First-principles data

According to LDA, a 2D form of InGaSe3 in Cmc21 (number of layers: 1) has an electron affinity (EA) of 4.88 eV.
At the GGA-PBEsol level, a neutral P vacancy (site 3 of 3) in Ga7P3As2Sb2 in Cm (42-atom cell) shows an average nearest-neighbor outward relaxation at the defect site of -0.214 Å and a maximum displacement of a host atom from its unrelaxed position of 0.518 Å.
At the r2SCAN+rVV10 level, the CoPt2Cu(11-20) surface in R3m (8.0 Å thick film) shows a density of states N(E) averaged over approximately EF ± 0.2 eV of 0.700 states/eV per atom and a maximum spin magnetic moment on a single atom of 2.209 Bohr magnetons.
According to rVV10, a substitutional arsenic impurity at the selenium site (As_Se) in ordered GeS1.5Se0.5 in Cm (site fraction 1/6) has a substitution energy of 1.20 eV.